{"formula": "tristrontium tungstate", "sg": "R3̄, no. 148", "case": "substitutional lithium on the strontium site", "xc": "HSE06 hybrid DFT", "donor level (0/+) above Ev [eV]": 0.89, "donor level (0/+) below Ec [eV]": 3.84, "acceptor level (-/0) above Ev [eV]": 1.21, "acceptor level (-/0) below Ec [eV]": 3.53}
{"formula": "beta-gallia", "sg": "C2/m, no. 12", "case": "substitutional germanium on the gallium site paired with substitutional nitrogen on the oxygen site", "xc": "PBE0", "double donor level (+/2+) above Ev [eV]": 1.44, "donor level (0/+) above Ev [eV]": 2.16}
{"formula": "ordered Ba₀.₂₅Sr₀.₇₅O", "sg": "Cmmm, no. 65", "case": "vacancy on the barium sublattice", "xc": "HSE06 hybrid DFT", "remark": "further charges may be stable", "double acceptor level (2-/-) above Ev [eV]": 0.67, "double acceptor level (2-/-) below Ec [eV]": 3.50}
{"formula": "ordered Hf₀.₅Zr₀.₅O₂", "sg": "Pc, no. 7", "case": "substitutional aluminum on the zirconium site paired with substitutional lanthanum on the zirconium site, ordered alloy phase", "xc": "r2SCAN meta-GGA", "remark": "the host may rearrange around Al_Zr–La_Zr(0)", "transition level (2-/0) above Ev [eV]": 0.76}